First-principles data

- diamond cubic Si [No. 227], complex of an Au substitutional and H at an interstitial site (Au_Si–H_i), charge -2, C3v symmetry, local vibrational mode: the only one, mainly a stretch of Au-H: DFT-r2SCAN harmonic wavenumber 1940 cm-1, harmonic wavenumber (64-site cell, one k-point) 1936 cm-1, harmonic wavenumber (D in place of the defect's H) 1375 cm-1
- Ru(0001), with a full layer of H in fcc hollows, reaction HfCp(NMe2)3 → Hf(NMe2)3* + C5H5* (HfCp(NMe2)3 = (cyclopentadienyl)tris(dimethylamido)hafnium), 1.01 nm² cell: RPBE//r²SCAN+rVV10 (remark: r2SCAN+rVV10 missed its lab check on barriers; crowded by its periodic images) transition-state energy (relative to the separated reactants) 3.53 eV
- Ga2Ta3 [No. 127], r2SCAN lattice parameters and atomic positions: LAK + Boltzmann transport with a constant relaxation time (remark: the same calculation in r2SCAN missed its lab check on Hall coefficients for a constant mean free path; so anisotropic that a polycrystal's value can lie far from the mean) ordinary weak-field Hall coefficient at 295 K (negative if electron-like) (field along a) 3.44 ×10⁻¹⁰ m³/C, ordinary weak-field Hall coefficient at 295 K (negative if electron-like) (field along c) 0.605 ×10⁻¹⁰ m³/C, ordinary weak-field Hall coefficient at 295 K (negative if electron-like) (averaged over directions) 2.49 ×10⁻¹⁰ m³/C
- beta-Ga2O3, complex of the O self-interstitial and the O self-interstitial (O_i–O_i), in the q = -2 charge state: DFT-r2SCAN (remark: such values missed their lab check) initial-state O 1s binding-energy shift from the perfect crystal (mean over 2 atoms 0.7 Å from the defect's centre) 0.31 eV, initial-state O 1s binding-energy shift from the perfect crystal (mean over 2 atoms 2.4 Å from the defect's centre) -1.15 eV, initial-state O 1s binding-energy shift from the perfect crystal (mean over 2 atoms 2.7 Å from the defect's centre) -0.54 eV, initial-state O 1s binding-energy shift from the perfect crystal (mean over 2 atoms 2.9 Å from the defect's centre) -1.21 eV, initial-state O 1s binding-energy shift from the perfect crystal (mean over 2 atoms 3.2 Å from the defect's centre) -0.73 eV, initial-state O 1s binding-energy shift from the perfect crystal (mean over 2 atoms 3.9 Å from the defect's centre) -0.97 eV
- a-InGaZnO (In:Ga:Zn = 2:1:1), Zn atom (bonded to 4 O; 3.17 Å from the defect) at an O vacancy holding one H (charge +1; as H on metal; the missing O was bonded to 1 In and 2 Ga; nearest metals Ga at 1.8 Å, In at 2.0 Å, Ga at 2.7 Å, Zn at 3.2 Å and In at 3.3 Å): DFT-r2SCAN (remark: such values missed their lab check; a learned potential made the glass; the sign means little, as η is near 1) quadrupole coupling C_Q of ⁶⁷Zn 25.5 MHz, field-gradient asymmetry η 0.98
- extra O atom at an interstitial site near the amorphous Al2O3/amorphous InGa3Zn2O8 interface, 0.9 Å into the amorphous InGa3Zn2O8 from interface 2, bonded to 1 Al + 1 In + 1 O at charge +2, bonded to 1 Ga + 1 In + 1 Zn at charge -2: DFT-HSE06 (remark: one site in one model; the glass itself may hold the carrier; not converged with the cell's size; this method missed its lab check) transition level above valence band of amorphous InGa3Zn2O8 (+2/0) 0.79 eV, transition level below conduction band of amorphous InGa3Zn2O8 (+2/0) 2.07 eV, transition level above valence band of amorphous Al2O3 (+2/0) 0.41 eV, transition level below conduction band of amorphous Al2O3 (+2/0) 5.03 eV
- bcc Mo(110) / FeB-type TiSi(010) junction, sequence from the lowest layer up, 14:3 near-coincidence of surface cells, strains within 1.6%, 1° rotation between one crystal's close-packed rows and the next's: DFT-r2SCAN (remark: an idealized interface; a lower structure may exist) net Bader charge per area of the lower Mo -0.8 e/nm², net Bader charge per area of the upper TiSi 0.8 e/nm²
- Σ13 (320)[001] symmetric tilt grain boundary in rutile SnO2: DFT-r2SCAN (remark: may depend on the cell's size) radius of the largest interstitial hole, to the nearest nucleus 2.30 Å